With DFT-HSE06, we obtain for HfNbCrN3 (C2/m) (remark: not the ground state) a net magnetic moment μ of 0.48 μB per atom.
Calculations on a cubic Mn₃Pt(1 1 1) slab (Pm-3m, No. 221) (thickness t = 8.3 Å) with DFT-PBEsol (remark: doubtful) yield a net magnetic moment μ of 0.11 μB per atom.
Calculations on a trigonal CsYMnBr₆(11-20) slab (P312, No. 149) (thickness t = 7.0 Å) with DFT-PBEsol yield a net magnetic moment μ of 0.56 μB per atom.
Calculations on tetragonal MgMnGe (P4/nmm, No. 129) with optB86b-vdW yield a net magnetic moment μ of 0.62 μB per atom.
With DFT-PBEsol, we obtain for the (101) surface of Mn2B (I4/mcm) (7.9 Å film) (remark: doubtful) a net magnetic moment μ of 0.59 μB per atom.
Calculations on triclinic Mg₃MnSn₂Br₁₈ (P-1, No. 2) with DFT-PBEsol (remark: doubtful: it relaxed to a cell whose proportions differ from the given one's by over 8%) yield a net magnetic moment μ of 0.12 μB per atom.
Calculations on wolframite-type ferric vanadate with DFT (LDA) (remark: not the ground state) yield a net magnetic moment μ of 0.75 μB per atom.
Calculations on the (11-20) surface of GdTlTe2 (R-3m) (8.8 Å film) with DFT-HSE06 yield a net magnetic moment μ of 1.75 μB per atom.
With DFT-HSE06, we obtain for hexagonal Fe₃As (P6₃/mmc, No. 194) a net magnetic moment μ of 2.19 μB per atom.
Calculations on a tetragonal MgCo₅Ga₄(1 1 0) slab (P4/mmm, No. 123) (thickness t = 4.1 Å) with DFT-HSE06 (remark: doubtful) yield a net magnetic moment μ of 0.85 μB per atom.
With DFT-r2SCAN, we obtain for monoclinic Mn₃Ga₂Al₂ (C2/m, No. 12) a net magnetic moment μ of 1.21 μB per atom.
With DFT-r2SCAN, we obtain for monoclinic Co₄PdPt₂Mn₂ (C2/m, No. 12) a net magnetic moment μ of 1.77 μB per atom.
With HISS, we obtain for a (010) film of MnFe3Co (about 8 Å thick (on the ordered crystal's own axes)) a net magnetic moment μ of 2.89 μB per atom.
With DFT-r2SCAN, we obtain for orthorhombic MnPd₄CuNi₃ (Fmm2, No. 42) a net magnetic moment μ of 0.82 μB per atom.
With DFT-r2SCAN, we obtain for a tetragonal Mn₂AgAl₃(1 1 0) slab (P4/mmm, No. 123) (thickness t = 7.8 Å) a net magnetic moment μ of 1.08 μB per atom.
With HISS, we obtain for monoclinic vanadium dioxide (C2/m, No. 12) a net magnetic moment μ of 0.33 μB per atom.
With DFT-PBEsol, we obtain for a (100)-oriented film of LaCoNiP₂ (ca. 8 Å thick) a net magnetic moment μ of 0.00 μB per atom.
Calculations on a tetragonal Sr₂CuFeO₃S(1 0 0) slab (P4/nmm, No. 129) (thickness t = 5.8 Å) with DFT-HSE06 (remark: doubtful: a reported test of magnetic order or of stability may not show what is said of it) yield a net magnetic moment μ of 0.62 μB per atom.
Calculations on the (10-10) surface of V2CrB6 (P6/mmm) (17.8 Å film) with DFT-PBEsol yield a net magnetic moment μ of 0.06 μB per atom.
Calculations on a 2D sheet of rhombohedral Na₂UI₆ (R-3, No. 148) (2-layer) with r2SCAN+SOC yield a net magnetic moment μ of 0.21 μB per atom.
Calculations on orthorhombic FeOsAl₄ (Pmc2₁, No. 26) with HISS yield a net magnetic moment μ of 0.36 μB per atom.
Calculations on a monoclinic V₃Se₄(1 1 0) slab (C2/m, No. 12) (thickness t = 9.6 Å) with DFT-r2SCAN (remark: not the ground state) yield a net magnetic moment μ of 1.00 μB per atom.
With DFT-PBEsol, we obtain for a tetragonal FeCo₅Ni₂(1 0 0) slab (I4/mmm, No. 139) (thickness t = 6.9 Å) a net magnetic moment μ of 1.57 μB per atom.
Calculations on a rhombohedral V₃PO₇(11-20) slab (R3m, No. 160) (thickness t = 4.0 Å) with HISS yield a net magnetic moment μ of 0.55 μB per atom.